Simulation summary

EAM (force field) gives Pd3AuCu4 [Pmm2] (-3% uniaxial strain along [001]) an E<sub>strain</sub> of 4.778 meV/atom and a σ (uniaxial, tension positive) of -3.965 GPa.